a bilayer of α-In2Se3-type Ga2Te3 (fourfold side up) on α-In2Se3-type Ga2Te3 (fourfold side down) midway between AbBcA BaCcB and AbBcA CbAaC stacking (stacking written from the bottom layer up, anion sites capitalized) was studied in optB86b-vdW (remark: not checked against measurements; rough, as the gap is nearly or fully closed; a layer's own planes slip at some shifts, so it may keep its form only by symmetry; sensitive to the choice of valence shells), where its relative energy ΔE (reference: AbBcA BaCcB stacking) equals 18.07 meV per unit cell and its vdW gap d$_{vdW}$ (atomic plane to atomic plane) equals 3.214 Å.